amorphous InGaZnO4 (cooled at 270 K/ps), O atom (bonded to 1 In, 1 Ga and 2 Zn at 1.88 to 2.39 Å), defect-free, quenched sample 5
functional: LAK on r2SCAN geometries
remark: such values missed their lab check; a learned potential made the glass
quadrupole coupling C_Q of ¹⁷O: -1.06 MHz